crystal, symmetry, case, functional, remark, result
"Lu-substituted Al0.83Sc0.17N in the layered hexagonal phase, kept flat, with Lu at 4.17% cation-site occupancy", -, "0 GPa, Al38Sc8Lu2N48 quasirandom supercell, single configuration", LDA, not checked against measurements, lattice constant a 3.365 Å; lattice constant c 4.212 Å
NiAs-type IrSb, -, crystal structure from r2SCAN, HSE06, the lattice has imaginary phonons at 295 K in one or more functionals, "product ρλ of resistivity and mean free path (constant mean free path, along a) 9.93 ×10⁻¹⁶ Ω m²; product ρλ of resistivity and mean free path (constant mean free path, along c) 10.7 ×10⁻¹⁶ Ω m²; product ρλ of resistivity and mean free path (constant mean free path, from the conductivity's mean over directions) 10.2 ×10⁻¹⁶ Ω m²"
"β-Si3N4(0001) with mixed OH/NH termination (6.0 and 6.0 groups per nm², respectively)", -, "tricarbonyl(cycloheptatriene)molybdenum adsorbed, lateral cell area: 1.50 nm²", r2SCAN+rVV10, the slab has a lower form, shortest distance from the molecule's O to the surface's H 1.98 Å; net Bader charge of the adsorbed molecule 0.00 e
cubic Mo, "Im-3m, #229", "constant hydrostatic P = −2 GPa, tension ∥ [100], other σij relaxed, σ and ε referenced to the state under P alone", RPBE, -, true tensile stress (at 12.5% tensile strain) 26.8 GPa; true tensile stress (at 13.8% tensile strain) 26.4 GPa; true tensile stress (at 15% tensile strain) 25.4 GPa
gas-phase reaction TiCl3(OSiMe3) → TiCl3 + OSiMe3, -, -, ωB97M(2)//PBE0-D3(BJ), not checked against measurements, bond dissociation enthalpy at 298 K 478.5 kJ/mol
gas-phase reaction Rh(EtCp)(chd) → Rh(EtCp) + chd, -, "chd: 1,3-cyclohexadiene", a collision-limit estimate on PBE0-D3(BJ) with Lindemann falloff, not checked against measurements; the products need a change of spin, "log10 of an upper bound on the rate constant in s⁻¹ (300 °C, in 100 Pa of N2) -8.9"
BHCl(ads) → BH(ads) + Cl(ads) on the Co(0001) surface, -, -, r2SCAN+rVV10//rev-vdW-DF2, not checked against measurements, reaction energy (each species adsorbed separately) -0.37 eV
rutile-structured TiO2, -, "(101) film strained 25% of the way to the lattice of SnO2, space group P21/c, the ideal rutile cell's axes", LDA, not checked against measurements; its symmetry isn't settled; undoped rutile TiO2 comes out much too soft, ionic polarization from formal charges 0.0 μC/cm²
Cu(111) (clean surface), -, "reaction Hf(NMe2)4 → C8H23HfN4* + H* (by C-H scission; Hf(NMe2)4 = tetrakis(dimethylamido)hafnium) at a full inhibitor layer of pyrrole (bound by pyrrole → C4H4N* + ½ H2; 4.0 per nm²), less one molecule per cell,, 1.48 nm² surface unit cell, gas-phase pressure of 10 Pa", transition-state theory on rev-vdW-DF2//r2SCAN+rVV10, not checked against measurements; with estimated vibrations, Arrhenius activation energy of the reaction from the adsorbed state (250 °C) 0.78 eV; log10 of the rate constant of the reaction from the adsorbed state in s⁻¹ (250 °C) 5.6; log10 of the reverse rate constant in s⁻¹ (250 °C) 9.8; log10 of the reaction probability per collision (250 °C) -8.5
the reaction Mo((CH3)3CN)(N(CH3)2)* → Mo((CH3)3CN)* + N(CH3)2* on Mo/N-terminated β-Mo2N(001), -, -, harmonic transition-state theory on optB88-vdW//rev-vdW-DF2, the same calculation in rev-vdW-DF2 missed its lab check on barriers; the program warned about an electronic state, "log10 of the forward rate constant in s⁻¹ (200 °C) -0.6; log10 of the forward rate constant in s⁻¹ (300 °C) 1.7; log10 of the forward rate constant in s⁻¹ (400 °C) 3.4; log10 of the backward rate constant in s⁻¹ (300 °C, per site at unit coverages) 11.4"
"amorphous multicomponent oxide with In, Ga and Zn cations in a mole ratio of 5:1:6", -, pristine, LAK ΔSCF on r2SCAN geometries, such values missed their lab check; a learned potential made the glass, "change in the mean binding-energy difference O 1s less Ga 2p (relative to crystalline β-Ga2O3, mean over 4 quenched samples) -0.43 eV; change in the mean binding-energy difference O 1s less Ga 2p (relative to crystalline β-Ga2O3, lowest of 4 quenched samples) -0.52 eV; change in the mean binding-energy difference O 1s less Ga 2p (relative to crystalline β-Ga2O3, highest of 4 quenched samples) -0.24 eV; scatter (1σ) of the change in the mean binding-energy difference O 1s less Ga 2p (over 4 quenched samples) 0.13 eV; change in the mean binding-energy difference O 1s less In 3d (relative to crystalline In2O3, mean over 4 quenched samples) -0.05 eV; change in the mean binding-energy difference O 1s less In 3d (relative to crystalline In2O3, lowest of 4 quenched samples) -0.07 eV"
Sr3Ti2O7 (Ruddlesden-Popper), -, "stress-free, space group I4/mmm, the ideal Ruddlesden-Popper cell's axes a ≤ b, single domain at 0 K and fixed strain", r2SCAN+rVV10 with PBEsol's Born charges and ε∞, this method missed its lab check, static permittivity along a 138; static permittivity along b 138; static permittivity along c 27.9
gas-phase dissociation GeCl2(PMe3)⁺ → GeCl2 + PMe3⁺, -, -, ωB97M-V//ωB97X-D3(BJ), not checked against measurements, dissociation energy at 0 K 1.06 eV
B1 ScP, -, -, RPBE//rev-vdW-DF2, not checked against measurements, energy of formation (from solid Sc and black phosphorus) -1.50 eV per atom
Co in place of one Ir atom 3.8 Å below the Ir(100) surface, -, -, RPBE on rescaled rev-vdW-DF2 geometries, "the same calculation in rev-vdW-DF2 missed its lab check on pure metals; the real surface reconstructs, unlike this one", "substitution energy (Co taken from ferromagnetic solid Co, Ir returned to solid Ir) 0.14 eV"
amorphous In-Ga-Zn oxide (In:Ga:Zn = 4:1:1), -, "H atom (neighbours Zn at 1.75 Å (which has 4 O), Ga at 1.80 Å (4 O), In at 2.40 Å (4 O); nearest O at 2.52 and 2.55 Å) at an O vacancy holding one H (charge 0; as H on metal; the missing O was bonded to 2 In, 1 Ga and 1 Zn; nearest metals Zn at 1.9 Å, In at 1.9 Å, Zn at 2.7 Å, In at 2.7 Å and In at 3.5 Å)", LAK on r2SCAN geometries, not checked against measurements; a learned potential made the glass; it may ionize in a larger cell; this form is never the stable one in HSE06, isotropic ¹H hyperfine coupling 31.6 MHz; principal ¹H hyperfine value (smallest in size) 30.0 MHz; principal ¹H hyperfine value (middle in size) 30.2 MHz; principal ¹H hyperfine value (largest in size) 34.6 MHz